Calculated properties

When the band of the Hf-O stretch of O bonded to two Hf and Ru (the lower in wavenumber of 2 such; one mode per cell) at the reacting site after the step O-H* + RuCp2 → O-Ru(C5H5)* + CpH on hydroxylated m-HfO2(-111) with 2.3 terminal and 2.3 bridging OH groups per nm² (cell area 1.3 nm²) is calculated with r2SCAN+rVV10 (remark: such values missed their lab check in r2SCAN+rVV10; the product may have lower forms; less sure, as it couples to atoms that were held), the vibrational frequency in the harmonic approximation is 513 cm-1.
We ran r2SCAN meta-GGA on Be(In)-O(P) in zinc-blende indium monophosphide (F-43m) (charge 0, C3v symmetry, local vibrational mode: the 8th highest of 8, in a phonon gap) (remark: its lab check passed, but had no case like this) and found that its ν_harm(¹⁸O) − ν_harm(¹⁶O) for isotopic substitution of the defect O is -9.6 cm-1.
When N migration by the interstitial mechanism in NbC (Fm-3m) (at the highest saddle for diffusion in three dimensions, N next to 4 C and 4 Nb) is calculated with r2SCAN meta-GGA, the minimum N-C distance is 1.93 Å, the minimum N-Nb distance is 2.02 Å, the distance between the N atom and the closest C site of the perfect lattice is 1.71 Å and the jump length of N is 0.91 Å.
When the band of the umbrella of CH3 bonded to Si (one mode per cell) at the reacting site after the step SiHMe3 → SiMe3* + H* on bare ruthenium (0001) substrate (cell area 1.0 nm²) is calculated with GGA-PBEsol (remark: such values missed their lab check in r2SCAN+rVV10; the product may have lower forms), the vibrational frequency in the harmonic approximation is 1180 cm-1.
When the reaction N-H* + TiF4 → N-TiF3* + HF (first ligand exchange) on NH-terminated TiN(111) with NH at every N site of the next layer (0.93 nm² surface cell) is calculated with r2SCAN+rVV10 (remark: this method missed its lab check on barriers; a higher saddle may lie on the way; the saddle covers only a later part of the step), the activation energy from the start of the reaction path is 0.66 eV, the ETS relative to separated reactants is -0.66 eV and the effective energy barrier including the desorption step (largest climb from any state to any later state) is 0.96 eV.
When gaseous MnCp(CO)(PH3)⁻ (doublet, anion of: carbonyl(cyclopentadienyl)(phosphine)manganese) is calculated with ωB97X-D3(BJ), the Hirshfeld ρs(CO ligand) is -0.19 and the spin population on the PH3 fragment from Hirshfeld analysis is -0.07.
When an N atom (in C4H12NSi; bonded to 2 C and Si, and to Al of the surface) of the adsorbed product of the step O-H* + SiH2(NEt2)2 → O-SiH2(NEt2)* + HNEt2 on chlorinated alpha-Al2O3 (0001) with 5.1 terminal Cl per nm² plus 5.1 bridging OH per nm² (at a coverage of 0.73/nm²) is calculated with HSE06 ΔSCF on r2SCAN+rVV10 geometries (remark: its lab check passed, but had no case like this; the product may have lower forms), the N 1s binding energy (referenced to the vacuum level of the adsorbate-free surface, calibrated to one measured line) is 405.41 eV.
When Nb(Al) in cubic ordered In0.75Al0.25As (P-43m) (ordered phase of the alloy) is calculated with r2SCAN+rVV10 with HSE06 band edges (remark: spin-orbit coupling matters here, and is left out; less sure for a partly filled d or f shell), the (1+/0) donor level above the valence band is 0.57 eV and the (1+/0) donor level below the conduction band is 0.47 eV.
When the bound S–vacancy pair, with the vacancy on the Au site, in cubic AuAl2 (gold dialuminide) (Fm-3m) (sulfur with 8 Al in its first coordination shell) is calculated with r2SCAN+rVV10 on rescaled r2SCAN geometries (remark: not checked against measurements; the lowest interstitial has a host atom off its site, which may take a high barrier to reach; in the undisturbed crystal it would dissolve less, bind to vacancies more strongly and perhaps move faster), the vacancy trapping energy of interstitial sulfur neglecting zero-point energy (positive when trapping is favorable) is 3.41 eV and the trapping energy of interstitial sulfur at the vacancy (positive if trapping is favourable, including r2SCAN zero-point energy) is 3.43 eV.
We ran optB86b-vdW on r2SCAN geometries on Ir migration by the vacancy mechanism in HfC (Fm-3m) (on Hf's site, paired with a vacancy of Hf, rich limits set by the pure elements or spontaneous vacancies, ignoring other compounds) (remark: the same calculation in r2SCAN missed its lab check; diffusion in real samples may be far faster) and found that its Ea for diffusion, equilibrium cv, Hf-rich is 12.53 eV and its Ea for diffusion, equilibrium cv, C-rich is 11.11 eV.
When an O atom (bonded to 4 Zn; 3.72 Å from the defect) at an O vacancy with one H 2.2 Å away (charge -1; as H on metal; the missing O was bonded to 1 In and 3 Zn; the metals nearest to the vacant site are Zn at 1.6 Å, In at 1.9 Å, Zn at 2.1 Å, Zn at 2.2 Å and Zn at 3.2 Å) in amorphous In-Zn-O with In:Zn = 1:3 is calculated with r2SCAN meta-GGA (remark: not checked against measurements; a learned potential made the glass; the structure isn't a minimum in HSE06; it may ionize in a larger cell; metals trap two of the electrons, and in HSE06 such forms are almost never as stable as charge +1; without the cell's charged background, about 0.2 eV higher per unit of positive charge; with the core hole its sign may differ), the O 1s binding energy shift without final-state effects, relative to the O average in the defect-free film is -0.07 eV and the change in the atom's initial-state O 1s binding energy on introducing the defect is -0.07 eV.
When P solute atom in the [001]-tilt Σ5 (310) symmetric grain boundary of bcc W (one solute per 0.79 nm² of boundary area) is calculated with r2SCAN meta-GGA (remark: only its sign was checked against measurements), the solute-induced change in the work of separation per solute atom in the Rice-Wang model, lowest-energy site on either fracture surface (negative = embrittling) is -1.88 eV and the ΔW_sep per unit area with the solute on its preferred fracture surface, at the most stable site is -0.38 J/m^2.
When a Si monovacancy near the interface between Si3N4 and Si(001) (Si side of interface 1, depth 9.3 Å, site with 4 Si neighbors, EF = E_VBM of Si, Si reference) is calculated with HSE06 hybrid DFT (remark: one site in one model; a nearby site is lower; a lower state of another sort isn't counted; not checked against measurements), the formation energy, charge state 0 is 4.14 eV.
When the gas-phase ligand-exchange reaction Ti(CH3)Cl3 + SiH2I2 → Ti(CH3)Cl2I + SiH2ClI is calculated with transition-state theory with Eckart tunneling on PBE0-D3(BJ)//ωB97X-D3(BJ) (remark: not checked against measurements), the log₁₀ of the second-order rate constant (cm³ molecule⁻¹ s⁻¹) in the infinite-pressure limit at 100 °C is -27.5, the log₁₀ of the second-order rate constant (cm³ molecule⁻¹ s⁻¹) in the infinite-pressure limit at 200 °C is -24.9, the log₁₀ of the second-order rate constant (cm³ molecule⁻¹ s⁻¹) in the infinite-pressure limit at 300 °C is -23.2 and the log₁₀ of the second-order rate constant (cm³ molecule⁻¹ s⁻¹) in the infinite-pressure limit at 400 °C is -22.0.
When a surface Y atom (bonded to 5 O, and to O of the adsorbate; 1.2 Å below the adsorbate-free surface's top heavy atom; one of 2 alike) beside intact adsorbed HCOOH on bare bixbyite Y2O3(111) (coverage 0.52 per nm²) is calculated with HSE06 ΔSCF on r2SCAN+rVV10 geometries (remark: its lab check passed, but had no case like this; its calibration, in a metal, may not carry over; at best metastable, as a reacted form is lower; less sure for a transition metal in a compound), the Y 3d5/2 binding energy (referenced to the vacuum level of the adsorbate-free surface, calibrated to one measured line) is 161.10 eV.
We ran optB86b-vdW on r2SCAN geometries on Sn impurity in hexagonal MoP (molybdenum monophosphide) (P-6m2) (chemical potentials bounded by the elemental phases or spontaneous vacancy formation, competing compounds not considered) (remark: not checked against measurements) and found that its equilibrium activation energy for diffusion by the interstitial mechanism, relative to its most stable site (Mo-rich limit) is 8.87 eV and its equilibrium activation energy for diffusion by the interstitial mechanism, relative to its most stable site (P-rich limit) is 7.50 eV.